Calculated properties

Ba2MgAsP (space group Cmc21)
functional: r²SCAN + spin-orbit coupling
undoped conductivity over relaxation time (a, 600 K): 3.1e-05 ×10¹⁸ per Ω m s
undoped conductivity over relaxation time (a, 900 K): 0.0039 ×10¹⁸ per Ω m s
undoped conductivity over relaxation time (b, 600 K): 9.6e-06 ×10¹⁸ per Ω m s
undoped conductivity over relaxation time (b, 900 K): 0.0011 ×10¹⁸ per Ω m s
undoped conductivity over relaxation time (c, 600 K): 1.1e-05 ×10¹⁸ per Ω m s
undoped conductivity over relaxation time (c, 900 K): 0.0015 ×10¹⁸ per Ω m s